DFT results

Calculations on Ga3AlSbPAs2 (Pm) with PET-OMat-S (machine-learned potential) yield a shear modulus (Hill average) of 37.92 GPa, a Young's modulus (Hill average) of 93.89 GPa, a highest zone-centre vibration of the computed cell of 384.4 cm⁻¹ and an energy of mixing from Ga3AlP2As2 and Ga3AlSb2As2 in the Pm structure of 12.97 meV/atom.

With DFT (LDA), we obtain for a neutral O vacancy in rutile VO2 (P42/mnm) (24-atom cell) (remark: doubtful) a net spin moment of the cell of 2.343 μB.

Calculations on a sheet of Sb2Se2Te (R-3m) (3 layers) with r²SCAN+D4 yield a cleavage energy of 0.3 J/m².

With DFT-r2SCAN, we obtain for Si incorporated on the Ga sublattice (SiGa) in ThGa2 (P6/mmm) (-0.75% (0001) epitaxial strain, dopant fraction 1/16) a substitution energy of 0.3 eV.

With DFT-PBEsol, we obtain for a neutral Zr vacancy (VZr) in monoclinic ZrO2 (P21/c) (in the oxygen-rich limit, using a cell of 24 atoms) (remark: doubtful) a defect formation energy of 6.0 eV.

With DFT-PBE, we obtain for a slab model of the (11-20) surface of Li3InGa (t ≈ 9 Å, outermost In atoms replaced with Hg) a mean distance to the nearest neighbour of 2.732 Å, a height between the outermost atoms of 7.331 Å and a distance from a replaced site to the nearest atom of the rest of the film of 2.703 Å.

Calculations on B incorporated on the C sublattice (BC) (site 1 of 3) in 6H-SiC (substituted fraction x = 1/24) with DFT-PBEsol yield a lattice constant a of 3.089 Å, a lattice constant c of 15.22 Å, a mean distance from the doped site to its 4 nearest neighbours of 1.951 Å and a change in volume per atom of 0.902 %.

With DFT-r2SCAN, we obtain for the neutral Ti self-interstitial (Ti_{i}) in BaTiO3 (Cmm2) ((110)-oriented, in-plane biaxial strain of +2.4%, supercell size 30 atoms) (remark: doubtful: the moment doesn't fit the electron count, so bands are partly filled on this k-mesh) a net spin moment of the cell of 2.444 μB and a largest spin moment on one atom of 0.917 μB.

With DFT-PBE, we obtain for CdHg4S5 (I-4m2) a lattice constant a of 4.239 Å, a lattice constant c of 29.87 Å, a density of 6.651 g/cm³, a mean distance to the nearest neighbour of 2.590 Å and a shortest distance between two atoms of 2.574 Å.

With DFT-PBEsol, we obtain for P incorporated on the Ge sublattice (PGe) in Si4GeC3 (P-43m) (substituted fraction x = 1/4) a lattice constant a of 4.642 Å, a mean distance from the doped site to its 4 nearest neighbours of 2.187 Å and a change in volume per atom of -1.538 %.

With PBEsol+D3, we obtain for Cd6Se5S (P31m) a volume of 27 Å³ per atom.

Calculations on Sc2VN3 (P-3m1) with DFT (LDA) yield an elastic constant C33 of 535.8 GPa, an elastic constant C44 of 209.8 GPa, a Poisson's ratio (Hill average) of 0.212, a longitudinal speed of sound in a polycrystal of 10.20 km/s, a transverse speed of sound in a polycrystal of 6.169 km/s and an elastic Debye temperature of 948.8 K.